DFT results

With r2SCAN, we obtain for HfO2, tetragonal, S.G. P42/nmc, cation sites 9.38% Y and 9.38% V (relaxed lattice parameters and positions (zero stress), one Hf26Y3V3O64 SQS, no configurational averaging) (remark: not checked against measurements) a shortest edge of the pseudocubic cell of 5.077 Å, a middle edge of the pseudocubic cell of 5.102 Å and a longest edge of the pseudocubic cell of 5.205 Å.

Calculations on monoclinic (P21/c) HfO2 with Sc on 6.25% of the cation sites and P on 6.25% of the cation sites (stress-free, one quasi-random Hf28Sc2P2O64 cell) with HSE06 (remark: not checked against measurements) yield a shortest edge of the pseudocubic cell of 5.140 Å, a middle edge of the pseudocubic cell of 5.164 Å and a longest edge of the pseudocubic cell of 5.351 Å.

Calculations on antipolar orthorhombic (Pbca) HfO2 doped with 6.25 cat.% Er, charge-compensated by oxygen vacancies on 1.56% of the O sites (lattice-matched to the polar phase's (001) plane under +2% biaxial strain, own minimum-energy orientation, cation disorder from a single Hf30Er2O63 SQS) with LDA (remark: not checked against measurements) yield a shortest edge of the pseudocubic cell of 4.900 Å, a middle edge of the pseudocubic cell of 5.091 Å and a longest edge of the pseudocubic cell of 5.297 Å.

Calculations on Hf0.5Zr0.5O2, tetragonal, S.G. P42/nmc, cation sites 9.38% Y and 9.38% V (relaxed lattice parameters and positions (zero stress), one Hf13Zr13Y3V3O64 SQS, no configurational averaging) with HSE06 (remark: not checked against measurements; the tetragonal cell is distorted, and is tetragonal only on average) yield a shortest edge of the pseudocubic cell of 5.085 Å, a middle edge of the pseudocubic cell of 5.116 Å and a longest edge of the pseudocubic cell of 5.203 Å.

Calculations on ZrO2, tetragonal, S.G. P42/nmc, cation sites 3.12% Si and 3.12% Ce (relaxed lattice parameters and positions (zero stress), one Zr30SiCeO64 SQS, no configurational averaging) with HSE06 (remark: not checked against measurements) yield a shortest edge of the pseudocubic cell of 5.077 Å, a middle edge of the pseudocubic cell of 5.079 Å and a longest edge of the pseudocubic cell of 5.203 Å.

Calculations on polar o-ZrO2 with 6.25% of the cations replaced by Ba and 3.12% of the O sites left vacant as compensation (lattice-matched to the polar phase's (001) plane under +2% biaxial strain, own minimum-energy orientation, cation disorder from a single Zr30Ba2O62 SQS) with LDA (remark: not checked against measurements) yield a shortest edge of the pseudocubic cell of 4.959 Å, a middle edge of the pseudocubic cell of 5.112 Å and a longest edge of the pseudocubic cell of 5.359 Å.

Calculations on antipolar orthorhombic (Pbca) ZrO2 doped with 6.25 cat.% Nd, charge-compensated by oxygen vacancies on 1.56% of the O sites (lattice-matched to the polar phase's (001) plane under +2% biaxial strain, own minimum-energy orientation, cation disorder from a single Zr30Nd2O63 SQS) with PBEsol (remark: not checked against measurements) yield a shortest edge of the pseudocubic cell of 4.970 Å, a middle edge of the pseudocubic cell of 5.175 Å and a longest edge of the pseudocubic cell of 5.385 Å.

With LDA, we obtain for Hf0.5Zr0.5O2 in the monoclinic P21/c phase, Gd substituting on 12.5% of cation sites and F on 6.25% of anion sites (relaxed lattice parameters and positions (zero stress), one Hf14Zr14Gd4O60F4 SQS, no configurational averaging) (remark: not checked against measurements) a shortest edge of the pseudocubic cell of 5.137 Å, a middle edge of the pseudocubic cell of 5.188 Å and a longest edge of the pseudocubic cell of 5.280 Å.

Calculations on antipolar orthorhombic (Pbca) HfO2 with Ti on 12.5% of the cation sites (clamped to the polar phase's (111) plane at -2% biaxial strain, in its own lowest orientation, one quasi-random Hf28Ti4O64 cell) with r2SCAN (remark: not checked against measurements) yield a shortest edge of the pseudocubic cell of 4.936 Å, a middle edge of the pseudocubic cell of 4.999 Å and a longest edge of the pseudocubic cell of 5.172 Å.

Calculations on polar o-ZrO2 with 3.12% of the cations replaced by Zn and 1.56% of the O sites left vacant as compensation (lattice-matched to the polar phase's (001) plane under +2% biaxial strain, own minimum-energy orientation, cation disorder from a single Zr31ZnO63 SQS) with r2SCAN+rVV10 (remark: not checked against measurements) yield a shortest edge of the pseudocubic cell of 5.003 Å, a middle edge of the pseudocubic cell of 5.160 Å and a longest edge of the pseudocubic cell of 5.369 Å.

Calculations on monoclinic P21/c Hf0.5Zr0.5O2 with 18.8% cation-site Pr doping and 4.69% of O sites vacant for charge compensation (relaxed lattice parameters and positions (zero stress), one Hf13Zr13Pr6O61 SQS, no configurational averaging) with HSE06 (remark: not checked against measurements; the monoclinic phase is strongly distorted) yield a shortest edge of the pseudocubic cell of 5.244 Å, a middle edge of the pseudocubic cell of 5.262 Å and a longest edge of the pseudocubic cell of 5.396 Å.

With LDA, we obtain for antipolar orthorhombic (Pbca) Hf0.5Zr0.5O2 (clamped to the polar phase's (011) plane at +3% biaxial strain, in its own lowest orientation, one quasi-random Hf16Zr16O64 cell) (remark: not checked against measurements) a shortest edge of the pseudocubic cell of 4.976 Å, a middle edge of the pseudocubic cell of 5.044 Å and a longest edge of the pseudocubic cell of 5.354 Å.

With LDA, we obtain for the antipolar Pbca phase of Hf0.5Zr0.5O2 with 3.12% of anion sites occupied by N and 1.56% of O sites left vacant for charge compensation (lattice-matched to the polar phase's (111) plane under -2% biaxial strain, own minimum-energy orientation, cation disorder from a single Hf16Zr16O61N2 SQS) (remark: not checked against measurements) a shortest edge of the pseudocubic cell of 4.958 Å, a middle edge of the pseudocubic cell of 4.999 Å and a longest edge of the pseudocubic cell of 5.151 Å.

Calculations on monoclinic (P21/c) HfO2 with Se on 3.12% of the anion sites (stress-free, Hf32O62Se2 cell) with LDA (remark: not checked against measurements) yield a shortest edge of the pseudocubic cell of 5.075 Å, a middle edge of the pseudocubic cell of 5.177 Å and a longest edge of the pseudocubic cell of 5.210 Å.

Calculations on tetragonal P42/nmc ZrO2 with Y substituting 12.5% of the cation sites and charge-compensating vacancies on 3.12% of the O sites (lattice-matched to the polar phase's (001) plane under 0% biaxial strain, own minimum-energy orientation, cation disorder from a single Zr28Y4O62 SQS) with LDA (remark: not checked against measurements; the tetragonal cell is distorted, and is tetragonal only on average) yield a shortest edge of the pseudocubic cell of 5.053 Å, a middle edge of the pseudocubic cell of 5.056 Å and a longest edge of the pseudocubic cell of 5.220 Å.

With r2SCAN+rVV10, we obtain for P21/c ZrO2 with N and Cl substituting for 1.56% and 1.56% of the anions respectively (relaxed lattice, Zr32O62NCl simulation cell) (remark: not checked against measurements) a shortest edge of the pseudocubic cell of 5.142 Å, a middle edge of the pseudocubic cell of 5.258 Å and a longest edge of the pseudocubic cell of 5.277 Å.

With LDA, we obtain for Hf0.5Zr0.5O2, tetragonal, S.G. P42/nmc, cation sites 3.12% Ga and 3.12% P (relaxed lattice parameters and positions (zero stress), one Hf15Zr15GaPO64 SQS, no configurational averaging) (remark: not checked against measurements) a shortest edge of the pseudocubic cell of 5.011 Å, a middle edge of the pseudocubic cell of 5.020 Å and a longest edge of the pseudocubic cell of 5.098 Å.

Calculations on polar o-ZrO2 with 12.5% of the cations replaced by Ga and 3.12% of the O sites left vacant as compensation (lattice-matched to the polar phase's (001) plane under -2% biaxial strain, own minimum-energy orientation, cation disorder from a single Zr28Ga4O62 SQS) with r2SCAN+rVV10 (remark: not checked against measurements) yield a shortest edge of the pseudocubic cell of 4.942 Å, a middle edge of the pseudocubic cell of 5.157 Å and a longest edge of the pseudocubic cell of 5.287 Å.

Calculations on strontium-doped tetragonal Hf0.5Zr0.5O2 (P42/nmc), 3.12% of cation sites, with O vacancies on 1.56% (compensating) plus 1.56% (uncompensated) of O sites (relaxed lattice parameters and positions (zero stress), one Zr16Hf15SrO62 SQS, no configurational averaging) with r2SCAN (remark: not checked against measurements; the tetragonal cell is distorted, and is tetragonal only on average) yield a shortest edge of the pseudocubic cell of 5.105 Å, a middle edge of the pseudocubic cell of 5.108 Å and a longest edge of the pseudocubic cell of 5.182 Å.

With PBEsol, we obtain for ZrO2 (Pca2₁) doped with Ce at 12.5% of the cation sublattice (lattice-matched to the polar phase's (111) plane under +2% biaxial strain, own minimum-energy orientation, cation disorder from a single Zr28Ce4O64 SQS) (remark: not checked against measurements) a shortest edge of the pseudocubic cell of 5.145 Å, a middle edge of the pseudocubic cell of 5.162 Å and a longest edge of the pseudocubic cell of 5.332 Å.

Calculations on polar o-HfO2 with 12.5% of the cations replaced by Gd and 3.12% of the O sites left vacant as compensation (lattice-matched to the polar phase's (001) plane under 0% biaxial strain, own minimum-energy orientation, cation disorder from a single Hf28Gd4O62 SQS) with r2SCAN (remark: not checked against measurements) yield a shortest edge of the pseudocubic cell of 5.077 Å, a middle edge of the pseudocubic cell of 5.134 Å and a longest edge of the pseudocubic cell of 5.274 Å.

With LDA, we obtain for polar o-ZrO2 with 6.25% of the cations replaced by Ga and 1.56% of the O sites left vacant as compensation (lattice-matched to the polar phase's (111) plane under -1% biaxial strain, own minimum-energy orientation, cation disorder from a single Zr30Ga2O63 SQS) (remark: not checked against measurements; the best-oriented polar phase is strongly distorted) a shortest edge of the pseudocubic cell of 5.004 Å, a middle edge of the pseudocubic cell of 5.023 Å and a longest edge of the pseudocubic cell of 5.184 Å.

Calculations on antipolar orthorhombic (Pbca) HfO2 with Tb on 18.8% of the cation sites and compensating vacancies on 4.69% of the O sites (stress-free, one quasi-random Hf26Tb6O61 cell) with r2SCAN (remark: not checked against measurements; a more distorted form of the stress-free antipolar phase is lower) yield a shortest edge of the pseudocubic cell of 5.096 Å, a middle edge of the pseudocubic cell of 5.143 Å and a longest edge of the pseudocubic cell of 5.264 Å.

Calculations on t-HfO2 (P42/nmc) with 12.5% La on cation sites and compensating O vacancies on 3.12% of O sites, the dopants filling successive adjacent cation planes perpendicular to the a axis of the polar phase (relaxed lattice, Hf28La4O62 simulation cell) with LDA (remark: not checked against measurements; the tetragonal cell is distorted, and is tetragonal only on average) yield a shortest edge of the pseudocubic cell of 5.071 Å, a middle edge of the pseudocubic cell of 5.104 Å and a longest edge of the pseudocubic cell of 5.129 Å.